Q: What does LDA give for Li4AgCu in Amm2 (remark: doubtful: it includes the strain energy of another functional's geometry)?
A: The mixing enthalpy with respect to Amm2 Ag5Cu and Amm2 Li5Cu is -112.4 meV/atom.